Computed values

Crystal, Symmetry, Theory, Computed Eg [eV], lab value
thorianite (thorium dioxide), -, HSE06 hybrid DFT, 6.1, band gap 5.75 eV
rhombohedral F6GaV, R-3, HSE06 hybrid DFT, 3.7, -
monoclinic As2RaRb4, P2_1/m, r2SCAN+rVV10, 0.6, -
monoclinic Br4S2Se2Ti3, P2/m, r2SCAN meta-GGA, 0.4, -
trigonal As3Cs3K2Rb4, P-3m1, HSE06 hybrid DFT, 1.5, -
monoclinic O7P2W, P2_1/c, r2SCAN meta-GGA, 0.3, -
trigonal hafnium molybdate, P-3m1, HSE06 hybrid DFT, 4.8, -
monoclinic CeO6TaZr, Cm, DFT (PBE), 0.2, -
rhombohedral LiScSe2, R-3m, DD-r2SCANH with spin-orbit coupling, 2.1, -
tetragonal FePt2V, P4/mmm, DFT (PBE), 0.0, -
cubic BeNi2Ti, Fm-3m, r2SCAN meta-GGA, 0.0, -
Ag2GaBS4, I-4, an optimally tuned hybrid with spin-orbit coupling, 3.1, -
monoclinic monocalcium aluminate, P2/m, r2SCAN meta-GGA, 4.6, -
hexagonal Fe3Si2Y, P6/mmm, r2SCAN meta-GGA, 0.0, -
monoclinic O9V4, Cm, HSE06 hybrid DFT, 0.4, -
α-tungsten hexachloride, -, HSE06 hybrid DFT, 2.6, -